With SevenNet-0 (machine-learned potential), we obtain for Fe3CoPtNi7 in Pmmm a Voigt–Reuss–Hill shear modulus of 58.18 GPa, a Hill-averaged Young's modulus of 157.6 GPa, a Voigt-Reuss-Hill Poisson ratio ν_VRH of 0.354, a longitudinal acoustic velocity (polycrystalline average) of 5.061 km s⁻¹, a S-wave velocity of the polycrystalline material of 2.402 km s⁻¹ and a Debye temperature derived from elastic moduli of 357.2 K.